First-principles data

At the PET-OMAD-S+D3(BJ) (machine-learned potential) level, BaCuAs (space group P213) shows a longitudinal wave speed c_L in a polycrystal of 3.430 km/s, a v_t (polycrystal) of 1.683 km/s and an elastic Debye temperature θ_D of 197.4 K.
According to GGA-PBEsol, CaMg₃La₂Pt₄ (space group C222) has a longitudinal wave speed c_L in a polycrystal of 3.482 km/s, a v_t (polycrystal) of 1.421 km/s and an elastic Debye temperature θ_D of 171.8 K.
According to GGA-PBEsol, ordered Mg₀.₅Zn₀.₂₅Cd₀.₂₅S (space group Cm) has a longitudinal wave speed c_L in a polycrystal of 5.227 km/s, a v_t (polycrystal) of 2.490 km/s and an elastic Debye temperature θ_D of 296.8 K.
According to PET-OMAD-S (machine-learned potential), In₂Al₃GaP₆ (space group Cm) has a longitudinal wave speed c_L in a polycrystal of 5.664 km/s, a v_t (polycrystal) of 3.111 km/s and an elastic Debye temperature θ_D of 367.7 K.